1. (100)-oriented GaAl$_2$As$_3$ surface (Pmn2$_1$, #31), 8.0 Å film: DFT-LDA IP 5.31 eV
2. (10-10)-oriented Mo$_2$PtC surface (P-3m1, #164), 5.0 Å film: HSE06 hybrid DFT vacuum work function 4.26 eV
3. BaIrRhSi$_2$ (I-4m2, #119), neutral vacancy on the Rh sublattice, 25-atom cell, from the pure elements: vdW-DF-cx (remark: doubtful: it includes the strain energy of another functional's geometry) E$_{form}$ 2.34 eV
4. Fe$_7$Ir (I4/mmm, #139): DFT (PBEsol) magnetic moment 2.16 μB per atom
5. Sr4PtAg (P4/mmm), Cd substituting for Ag, 1 in 4: DFT (PBEsol) D(E) averaged from about 0.4 eV below to about 0.4 eV above E$_F$ 0.708 states/eV per atom
6. W$_3$GeSi$_5$ (Fmm2, #42), Nb replacing W (next to 3 Ge and 7 Si), 16.7% Nb: r2SCAN meta-GGA lattice parameter along the a axis 4.578 Å, unit-cell edge length b 13.75 Å, c lattice constant 7.926 Å, ⟨d⟩ from the doped site to its 10 NNs 2.651 Å, ΔV$_{atom}$/V$_{atom}$ 1.249 %
7. YSc$_4$In$_2$N$_7$ (C2/m, #12): DD-r2SCANH computed largest E$_g$ near the Fermi energy 2.033 eV, computed electronic gap between occupied and empty levels 2.033 eV
8. Ba$_3$Ta$_2$CrO$_9$ (P-3m1, #164): DFT (PBEsol) magnetic moment 0.13 μB per atom
9. CsLiCdO$_2$ (C2/m, #12): HSE06 hybrid DFT computed E$_{gap}$ 2.91 eV
10. Mg$_6$Se$_2$STe$_3$ (P31m, #157): r2SCAN meta-GGA density ρ 3.419 g/cm3, nearest-neighbor distance averaged over all atoms 2.579 Å, lattice parameter along the a axis 7.544 Å, c lattice constant 7.080 Å, mean nearest-neighbour (NN) distance of selenium for a coordination number of 4 2.625 Å, mean nearest-neighbour (NN) distance of sulfur for a coordination number of 4 2.506 Å
11. Sn$_3$PO$_4$F$_3$ (P1, #1): HSE06 hybrid DFT lattice parameter along the a axis 12.22 Å, c lattice constant 4.689 Å
12. (100)-oriented Hf$_2$Rh$_2$In surface (P4/mbm, #127), 11.3 Å film: r2SCAN meta-GGA computed E$_{gap}$ 0.00 eV
13. Cd$_2$Hg$_3$Zn$_3$S$_8$ (P-4, #81), Al replacing Zn (site 1 of 2), 1 in 6: DFT-LDA (remark: doubtful: it includes the strain energy of another functional's geometry) ΔE$_{sub}$ -0.23 eV
14. I (elemental iodine) (P2/c, #13), neutral I self-interstitial, 32-atom cell, from the pure elements: rVV10 E$_{form}$ 1.53 eV
15. Ti$_6$Co$_7$ (R-3m, #166): r2SCAN meta-GGA (remark: doubtful) E$_f$ -0.25 eV atom⁻¹
16. (100)-oriented SrPtCuAs$_2$ surface (P4/nmm, #129), 4.3 Å film: DFT (PBEsol) specific surface energy 0.81 J/m^2
17. Ga$_6$NAs$_4$Sb (Cm, #8), neutral vacancy on the Ga sublattice (site 3 of 6), 36-atom cell: r2SCAN meta-GGA average outward movement of the atoms coordinating the defect site -0.430 Å, greatest distance moved by any host atom 1.664 Å
18. CaRh$_2$Al$_2$ (P4/nmm, #129), neutral vacancy on the Al sublattice (5-fold site), 30-atom cell, from the pure elements: vdW-DF2 (remark: doubtful: it includes the strain energy of another functional's geometry) E$_{form}$ 1.65 eV
19. HfTi2N3 (P4/nmm), O substituting for N (next to 6 Ti), 1 in 24: HSE06 hybrid DFT (remark: doubtful: it includes the strain energy of another functional's geometry) ΔE$_{sub}$ -1.65 eV
20. Ba$_4$PtP, (001) thin film, about 10 Å thick (on the ordered crystal's own axes): r2SCAN meta-GGA D(E) averaged from about 0.2 eV below to about 0.2 eV above E$_F$ 0.839 states/eV per atom
21. (11-20)-oriented ScZrSnC surface (P-6m2, #187), 8.3 Å film: DFT (PBEsol) vacuum work function 3.38 eV
22. Mg$_3$Zn$_4$S$_2$Se$_5$ (R3m, #160), neutral vacancy on the Mg sublattice (next to 3 S and 1 Se), 42-atom cell, from the pure elements: r2SCAN+D3(BJ)-ATM E$_{form}$ 6.43 eV
23. YTeBr (Pmmn, #59): MACE-MPA-0+D3(BJ) (machine-learned potential) E$_f$ -1.76 eV atom⁻¹
24. Pd$_2$Ag$_5$ (C2/m, #12): r2SCAN meta-GGA lattice parameter along the a axis 9.026 Å, unit-cell edge length b 4.060 Å, c lattice constant 6.386 Å, density ρ 10.79 g/cm3, nearest-neighbor distance averaged over all atoms 2.839 Å, interaxial angle β in the conventional cell 98.34 °
25. ordered InSe$_{0.5}$S$_{0.5}$ (P-6m2, #187): SevenNet-l3i5+D3(BJ) (machine-learned potential) bulk modulus B 34 GPa
26. Sc2RhPd (P4/mmm): DFT (PBEsol) (remark: without LO-TO splitting) maximum zone-center phonon frequency (no LO-TO splitting) 282 cm⁻¹
27. Mn3FeP2 (Pmc21): PBEsol+DMFT largest paramagnetic-state d-shell local moment at long times 1.989 Bohr magnetons, highest instantaneous on-site magnetic moment of the d electrons 2.649 Bohr magnetons
28. Rb$_2$Li$_2$ThO$_4$ (C2/m, #12): DFT-LDA (remark: doubtful: it includes the strain energy of another functional's geometry) E$_f$ -2.60 eV atom⁻¹
29. Al$_4$InP$_2$Sb$_3$ (Imm2, #44): HSE12s computed E$_{gap}$ 1.32 eV
30. TaWV2C4 (P2/m), Cr substituting for W, 1 in 4: DFT (PBEsol) ΔE$_{sub}$ 0.08 eV
31. MoRu$_2$Ni$_2$ (I4mm, #107): r2SCAN+rVV10 E$_f$ 0.17 eV atom⁻¹
32. Co$_2$PtNi$_2$ (R-3m, #166): DFT (PBEsol) E$_f$ 0.06 eV atom⁻¹